First-principles data

compound, space group, system, theory, remark, result
amorphous Ga-Zn-O with Ga:Zn = 1:1, -, "O atom (bonded to 1 Ga and 2 Zn; 3.28 Å from the defect) at an O vacancy (charge +2; the missing O was bonded to 1 Ga and 3 Zn; nearest metals Ga at 2.5 Å, Zn at 2.6 Å, Zn at 2.7 Å, Zn at 2.8 Å and Ga at 3.6 Å)", r2SCAN meta-GGA, such values missed their lab check; a learned potential made the glass; includes a lasting rearrangement of the glass, NQCC C_Q for ¹⁷O 5.50 MHz; asymmetry parameter of the nuclear quadrupole interaction 0.80
Si, -, "pair made of substitutional Al and substitutional Ga (Al_Si–Ga_Si), charge -1, spin 1/2, about C3v symmetry", r2SCAN on HSE06 geometries, -, integrated spin density summed over all Al sites 0.24 electrons; integrated spin density summed over all Ga sites 0.26 electrons; integrated spin density summed over all Si sites 0.50 electrons
an adlayer of CN on Si-terminated PtSi(011) (axes b < a < c), -, 1.58 nm² cell, r2SCAN+rVV10//rev-vdW-DF2, "not checked against measurements; the surface itself rearranges; at best metastable in rev-vdW-DF2; a forced packing, past saturation", "adsorbate formation energy, averaged over all adsorbates at 10.8/nm², with respect to CH₄(g), NH₃(g) and H₂(g) 3.40 eV"
H₂S on the bare tantalum (110) surface, -, "coverage 0.81 per nm², intact", rev-vdW-DF2, "the same calculation in r2SCAN+rVV10 missed its lab check; at best metastable, as a reacted form is lower in r2SCAN+rVV10", E_ads (negative for stable adsorption) -1.15 eV
the gas-phase dissociation ReO2Cl3 → ReO2Cl2 + Cl, -, -, ωB97M-V//ωB97X-D3(BJ), not checked against measurements, ΔE_diss(0 K) 1.79 eV
3C-SiC (F-43m) with Ge on 0.926% of the C sites (4.5×10²⁰ cm⁻³), -, "periodic array of neutral dopants, at the undoped r2SCAN lattice, no spin-orbit coupling", r2SCAN meta-GGA, not checked against measurements, "conduction-band shift ΔEc relative to the undoped crystal, aligned at the host cores -0.008 eV; fraction of spectral weight preserved at the conduction band edge 99 %; Ge character of the CBM 0.9 %"
the reaction SiF2N(CH3)2* → N(CH3)2* + SiF2* on Si-terminated NiSi2(111), -, -, RPBE//rev-vdW-DF2, -, activation barrier relative to the adsorbed reactant 0.59 eV
a free-standing (010) film of 6 cation layers cut from polar orthorhombic (Pca21) ZrO2, -, "polar axis c, at +1.5% biaxial strain, bare", r2SCAN+rVV10, not checked against measurements; it may have no barrier to the lower form; only metastable, ⟨d_bond⟩ in cation layer 1 from the surface (both faces averaged) 2.088 Å; ⟨d_bond⟩ in cation layer 2 from the surface (both faces averaged) 2.157 Å; ⟨d_bond⟩ in cation layer 3 from the surface (both faces averaged) 2.164 Å
single gas-phase pair of neutral Sr and Tl atoms, -, "lowest electronic state found, the interaction energy over the bare nuclei's repulsion", scalar-relativistic r2SCAN, "not checked against measurements; lacks spin-orbit coupling, which matters here", screening function φ(1.8 Å) 0.000555; screening function φ(2 Å) 0.000302; screening function φ(2.2 Å) 0.000150; screening function φ(2.4 Å) 5.96e-05; screening function φ(2.6 Å) 8.11e-06; screening function φ(2.8 Å) -1.75e-05
α-MoSi2, I4/mmm, P on Si's site, DFT (PBEsol), not checked against measurements, "relaxation volume -0.8 Å3; rate of change of formation energy with (001) in-plane biaxial tensile strain -22 meV/%; ∂E_form/∂ε for [100] uniaxial loading with free lateral relaxation, tensile strain positive -8 meV/%"
aqueous-phase reaction between HCl and SiF₂(OSiH₃)₂ forming SiF₂Cl(OSiH₃) and SiH₃(OH), -, "undissociated molecules at 1 mol/L in pure water, no explicit solvent", ωB97M-V/SMD//B3LYP-D4, checked against only a few measurements, reaction Gibbs energy ΔrG at 25 °C 29.8 kJ/mol; electronic energy of reaction 27.8 kJ/mol
the gas-phase reaction SnCl3(NEtMe) → SnHCl3 + MeN=CHMe, -, -, PBE0-D3(BJ), not checked against measurements, "ΔH‡ (298 K), one step 211.8 kJ/mol; entropy of activation at 298 K and 1 bar (one step) -3 J/(mol K)"